We ran r2SCAN ΔSCF on r2SCAN+rVV10 geometries on a surface Ir atom (bonded to 9 Ir, and to Zr of the adsorbate; level with the adsorbate-free surface's top heavy atom; one of 2 alike) beside intact adsorbed Zr(NEtMe)4 on bare Ir(111) slab (surface concentration Γ = 0.63 nm⁻²) (remark: its lab check passed, but had no case like this) and found that its BE(Ir 4f7/2) relative to the Fermi edge with single-line experimental calibration is 60.27 eV, its EB(Ir 4f7/2) − EB(substrate Ir 4f7/2) is -0.54 eV, its ΔBE_initial(Ir 4f7/2) vs. substrate peak is -0.64 eV and its relaxation contribution to the Ir 4f7/2 chemical shift with respect to the substrate peak is 0.10 eV.